Si(001) with an overlayer of SiO2 (model 3), Si atom (bonded to 1 H at 1.69 Å and 4 Si at 2.34 to 2.49 Å; bonded to the added H; 7.8 Å into the Si from the other interface) at interstitial H (charge -1; 8.9 Å into the Si from the interface) in a stack
functional: HSE06
remark: one small model of the interface
ground-state intrinsic atomic orbital (IAO) charge on the silicon atom: 0.08 e